DFT results

Compound; Symmetry; Functional; Remark; Magnetic moment [μB/atom]
Ba₂FeSbO₆; Cmmm, no. 65; PBE+U; -; 0.0
RaFeF₆; C2/m, no. 12; r2SCAN+U; the magnetic order is undecided; 0.5